DFT results

Q: What does DFT-r2SCAN give for trigonal Pd₂AuAgSn₄ (11-20) (P-3m1) (10.4 Å thick layer)?
A: The E_surf is 0.87 J/m^2.

Q: What does DFT-HSE06 give for rhombohedral Ti₂InS (11-20) (R3m) (8.4 Å thick layer) (remark: doubtful: it includes the strain energy of another functional's geometry)?
A: The E_surf is 1.27 J/m^2.